{"compound": "zinc-blende SiC (3C, F-43m) containing 4.5×10²⁰ Sb atoms/cm³ in place of 0.926% of the C atoms", "system": "without spin-orbit coupling, periodic arrangement of neutral dopant atoms, undoped bulk r2SCAN cell dimensions", "method": "LAK on r2SCAN geometries", "remark": "not checked against measurements", "n/N_D": 1}
{"compound": "amorphous oxide of Ga and Zn in the atomic ratio 1:5", "system": "Zn atom (neighbours O at 1.93, 1.98, 2.02 and 2.07 Å; nearest metal Zn at 2.77 Å; 5.26 Å from the defect) at an O vacancy (charge +1; the missing O was bonded to 4 Zn; nearest metals Zn at 1.7 Å, Zn at 1.9 Å, Zn at 2.1 Å, Zn at 2.5 Å and Zn at 3.4 Å)", "method": "HSE06 on r2SCAN geometries", "remark": "not checked against measurements; a learned potential made the glass; the isotropic part lacks core polarization; this form is never the stable one in HSE06", "A_iso(⁶⁷Zn) [MHz]": 5.3, "smallest-magnitude principal component of the zinc-67 hyperfine interaction [MHz]": 4.8, "principal value of A(⁶⁷Zn) with the second-largest magnitude [MHz]": 4.9, "largest-magnitude principal value of the ⁶⁷Zn hyperfine tensor [MHz]": 6.1}
{"compound": "NbP (niobium monophosphide)", "space_group": "I4₁md, tetragonal", "method": "DFT-r2SCAN", "remark": "not checked against measurements", "area-normalised bulk conductance in the ballistic limit ([010] direction, 300 K) [×10¹⁵ S/m²]": 0.0603}
{"compound": "AlN (aluminium nitride)", "space_group": "P6₃mc, hexagonal", "system": "ordered alloy formed by replacing 1 out of every 8 N atoms with C, wurtzite structure, neutral Al8N7C cell of symmetry Cm, in shear on (10-10) along [-12-10], other stresses relaxed", "method": "DFT-PBEsol", "remark": "the magnetic moment jumps along the path; the cell distorts with no load, and only one orientation of that was followed", "shear stress based on instantaneous area at a shear strain γ of 1.4% [GPa]": 1.17, "shear stress based on instantaneous area at a shear strain γ of 3.5% [GPa]": 2.79, "shear stress based on instantaneous area at a shear strain γ of 7% [GPa]": 5.00, "shear stress based on instantaneous area at a shear strain γ of 10.5% [GPa]": 8.02, "shear stress based on instantaneous area at a shear strain γ of 14% [GPa]": 10.7, "shear stress based on instantaneous area at a shear strain γ of 17.5% [GPa]": 12.7}
{"compound": "amorphous oxide of In and Ga in the atomic ratio 1:5", "system": "Ga atom (bonded to 5 O; to 6 O without the defect; 3.72 Å from the defect) at interstitial H (charge -1; as H on metal; nearest metals Ga at 1.5 Å, Ga at 2.5 Å, In at 2.5 Å, Ga at 3.0 Å and Ga at 3.2 Å)", "method": "HSE06 on r2SCAN geometries", "remark": "such values missed their lab check; a learned potential made the glass; usually not the lowest form at this charge; includes a lasting rearrangement of the glass", "quadrupole interaction constant C_Q of the ⁷¹Ga nucleus [MHz]": -9.9}
{"compound": "the gas-phase reaction TaO(NMe2)3 → TaO(NMe2)2 + NMe2", "method": "CCSD(T)//PBE0-D3(BJ)", "remark": "not checked against measurements", "bond dissociation enthalpy, ΔH_298 [kJ/mol]": 383.3}
{"compound": "an isolated pair of neutral La and Tl atoms", "system": "lowest electronic state found, relative to the separate atoms", "method": "scalar-relativistic r2SCAN", "remark": "not checked against measurements; r2SCAN's free La atom has a configuration that isn't the lowest in CCSD(T); lacks spin-orbit coupling, which matters here", "E_int at R = 2 Å [eV]": 7.221, "E_int at R = 2.2 Å [eV]": 2.773, "E_int at R = 2.4 Å [eV]": 0.495, "E_int at R = 2.6 Å [eV]": -0.783, "E_int at R = 2.8 Å [eV]": -1.379}
{"compound": "polar orthorhombic (Pca21) HfO₂ with Ti on 12.5% of the cation sites", "system": "biaxially strained (+2%) (111) film, one Hf₂₈Ti₄O₆₄ special quasi-random supercell, monodomain state, direction 1 the long axis and direction 3 the polar axis, with P measured from fluorite", "method": "DFT-PBEsol", "remark": "not checked against measurements", "d33,f along the film normal [pm/V]": -4.28}
{"compound": "tetragonal (P42/nmc) Hf₀.₅Zr₀.₅O₂:Mg with Mg at a cation-site fraction of 3.12% and compensating V_O at an O-site fraction of 1.56%", "system": "Zr₁₆Hf₁₅MgO₆₃ SQS supercell, one configuration, matched to the polar phase's (001) plane at 0% biaxial strain, own lowest-energy orientation", "method": "r2SCAN+rVV10", "remark": "this method missed its lab check; the cell is held, and may deform if free; linear only in small fields", "mean static relative permittivity at constant strain": 64.7, "static relative permittivity perpendicular to the film plane, strain held fixed, 4-fold axis lying in the plane": 96.3, "smallest principal static relative permittivity, strain-clamped": 18.6, "intermediate principal component of the static permittivity tensor (clamped)": 73.0, "highest principal static relative permittivity at constant strain": 102.6}
{"compound": "amorphous InGaZnO₄ (a-InGaZnO₄)", "system": "Zn atom (neighbours O at 1.92, 1.99, 2.25 and 2.37 Å; H at 1.72 Å; nearest metal Ga at 3.03 Å; 1.72 Å from the defect) at an O vacancy holding one H (charge +1; as H on metal; the missing O was bonded to 3 In and 1 Zn; nearest metals Zn at 2.1 Å, In at 2.1 Å, In at 2.6 Å, In at 2.8 Å and Ga at 3.0 Å)", "method": "LAK ΔSCF on r2SCAN geometries", "remark": "not checked against measurements; a learned potential made the glass; the structure isn't a minimum in HSE06; without the cell's charged background, about 0.2 eV higher per unit of positive charge", "E_B(Zn 2p) − ⟨E_B(Zn 2p, defect-free film)⟩ [eV]": 0.24}
{"compound": "H atom transfer from adsorbed CH₃OH to the Al-terminated Al₃Ta(110) surface, leaving CH₃O*", "method": "RPBE//rev-vdW-DF2", "remark": "not checked against measurements", "ΔE_r (each adsorbed species calculated separately) [eV]": -0.66}
{"compound": "4H-SiC", "space_group": "P63mc", "system": "interstitial Si, net spin 1 μB at charge +3 and 0 μB at charge +2", "method": "DFT-HSE06", "remark": "one charge is never the lowest (negative U); such barriers missed their lab check, and real ones can be far lower", "classical h⁺ capture barrier (CCD curve crossing, q_initial = +2) [eV]": 0.16, "Marcus barrier for valence-band hole capture by the +2 charge state [eV]": 0.19}